Calculated properties

At the r2SCAN+D3(BJ) level, Mg2CaI6 (C2/m) shows a V/N of 37 Å³/atom.

According to r2SCAN+D3(BJ), Zr2TiSe3H3I3 (Cm) has a V/N of 20 Å³/atom.

At the vdW-DF2 level, HfCu3S4 (P-43m) shows a V/N of 24 Å³/atom.

According to DFT (r2SCAN), Cu3Ag (I4/mmm) has a V/N of 13 Å³/atom.

At the DFT (LDA) level, Li2YLuS4 (I-4m2) shows a V/N of 19 Å³/atom.

At the optPBE-vdW level, BaLaIr2Ge6 (Amm2) shows a V/N of 21 Å³/atom.

At the BEEF-vdW level, ScIrRhAl (I-4m2) shows a V/N of 15 Å³/atom.

According to PET-MAD-S 1.6 (machine-learned potential), WSO2 (Cmmm) has a V/N of 18 Å³/atom.

According to PET-OMat-S (machine-learned potential), InGaAl2Sb4 (Cm) has a V/N of 32 Å³/atom.

At the DFT (r2SCAN) level, Cd3HgS2Te2 (P3m1) (+1% axial strain in the [0001] direction) shows a V/N of 30 Å³/atom.

At the r2SCAN+rVV10 level, Mg5ZnTe6 (P-31m) shows a V/N of 26 Å³/atom.

According to PET-MAD-S 1.6 (machine-learned potential), HgAs2 (Fmmm) has a V/N of 24 Å³/atom.

At the DFT (r2SCAN) level, Hf2V3Co (R-3m) shows a V/N of 15 Å³/atom.

According to DFT (LDA), Zr4Si2CN (P-3m1) ((0001)-plane biaxial strain: -2.25%) has a V/N of 15 Å³/atom.

At the MACE-MPA-0 (machine-learned potential) level, Cs2NaAsBr5Cl (I4mm) shows a V/N of 35 Å³/atom.

At the PET-MAD-S 1.6 (machine-learned potential) level, Fr2LuAgBr6 (Fm-3m) shows a V/N of 35 Å³/atom.